HISS run on hexagonal CaGaAsO (P63mc, no. 186) finished: elastic constant C13 = 34.81 GPa, elastic constant C33 = 105.4 GPa, elastic constant C44 = 31.49 GPa, Poisson's ratio (Hill average) = 0.257, longitudinal speed of sound in a polycrystal = 5.342 km/s, transverse speed of sound in a polycrystal = 3.055 km/s
PET-OMat-S+D3(BJ) (machine-learned potential) run on triclinic C20H10N2 (P-1, no. 2), P = 6 GPa finished: lowest optical phonon at the zone centre (negative if imaginary) = 75.34 cm⁻¹
GW (G0W0 from PBE) run on rhombohedral CdHfO3 (cadmium hafnate) (R-3, no. 148), P = 6 GPa finished: calculated smallest direct gap = 4.690 eV
r2SCAN+rVV10 run on triclinic SnSbF5 (P1, no. 1) (remark: doubtful: it includes the strain energy of another functional's geometry) finished: formation energy = -2.47 eV/atom
r²SCAN run on monoclinic MgVF6 (C2/m, no. 12), -2% biaxial strain parallel to (100) finished: magnetic moment = 0.12 μB/atom
GGA-PBEsol run on trigonal Zn3STe2 (P3m1, no. 156), +1% uniaxial strain parallel to [1-100] (remark: doubtful: the gap is so narrow that the bands may be inverted) finished: hole mass (harmonic mean over directions) = 0.222 m_e
HSE run on tetragonal Au7Al (I4/mmm, no. 139) finished: calculated band gap = 0.00 eV
vdW-DF-cx run on orthorhombic SrZn2O3 (Immm, no. 71) finished: volume = 12.4 Å³/atom
GGA-PBEsol run on orthorhombic MgCd5S6 (C222, no. 21) finished: formation energy = -0.75 eV/atom
r2SCAN+D3(BJ) run on triclinic C10H8Cl2CuI2N2 (P-1, no. 2), +1.5% uniaxial strain parallel to [100] finished: hole mass (harmonic mean over directions) = 1.987 m_e, largest spin moment on one atom = 0.594 μB, energy relative to the unstrained cell = 0.137 meV/atom, uniaxial stress, positive in tension = 0.197 GPa
HSE run on tetragonal Pt2NiAl3 (P-4m2, no. 115), P = 12 GPa finished: density of states within about 0.2 eV of the Fermi level = 0.338 states/eV per atom
rSCAN run on tetragonal CoSnNi6 (P4/mmm, no. 123) finished: magnetic moment = 0.57 μB/atom
GGA-PBEsol run on tetragonal LaCoAs2 (P4/nmm, no. 129), fixed LaCoSb2 cell finished: density of states within about 0.2 eV of the Fermi level = 0.595 states/eV per atom, spin polarisation near the Fermi level = 2.69 %, largest spin moment on one atom = 0.941 μB, magnetocrystalline anisotropy (positive for an easy axis) = 0.004 meV/atom, magnetocrystalline anisotropy per volume (positive for an easy axis) = 0.028 MJ/m³, orbital moment of the most magnetic element = 0.058 μB
PET-OMat-S (machine-learned potential) run on orthorhombic ordered TiSbTe0.5Se0.5 (Imm2, no. 44), P = 1.5 GPa finished: volume = 21.9 Å³/atom
TPSS run on hexagonal MgNb2B6 (P6/mmm, no. 191) finished: calculated band gap = 0.00 eV
WC run on monoclinic SrCuF6 (C2/m, no. 12), fixed CaCuF6 cell finished: density of states within about 0.2 eV of the Fermi level = 0.499 states/eV per atom
B3LYP run on tetragonal Ba2Li2STeF2 (P4mm, no. 99) finished: calculated band gap = 4.07 eV
HSE run on orthorhombic Y3Li4Ge4 (Immm, no. 71), fixed Y3Cu4Ge4 cell finished: density of states within about 0.4 eV of the Fermi level = 0.184 states/eV per atom
r²SCAN run on Fe5Sn (Cmmm), on the lattice of Fe5Ge finished: mean distance to the nearest neighbour = 2.450 Å, mean distance from the Sn site to its 14 nearest neighbours = 2.701 Å
rev-vdW-DF2 run on MgSn2O3 (C2/m) finished: electron effective mass = 0.43 m_e
r²SCAN run on tetragonal Sc5GeTe4 (I4/m, no. 87), strained +1.5% in shear between [100] and [001] finished: mean distance to the nearest neighbour = 2.779 Å, shortest distance from Sc to its first shell of neighbours = 2.644 Å, longest distance from Sc to its first shell of neighbours = 3.130 Å
HSE run on tetragonal NiAgIr6 (P4/mmm, no. 123), fixed PtAgIr6 cell finished: bulk modulus = 262 GPa
r²SCAN run on rhombohedral ordered Ba0.5SrCa0.5SnTiO6 (R3m, no. 160) finished: density = 5.676 g/cm³, mean distance to the nearest neighbour = 2.117 Å, lattice constant a = 5.651 Å, lattice constant c = 27.86 Å, mean distance from the Sn site to its 6 nearest neighbours = 2.036 Å
r²SCAN run on cubic CrPd12 (Im-3, no. 204) (remark: not the ground state) finished: volume = 15.4 Å³/atom